First-principles data

Formula; Symmetry; Method; Calculated minimum direct band gap [eV]
C12H4F4Cl2O2; P-1, no. 2; DD-RSH-CAM; 4.683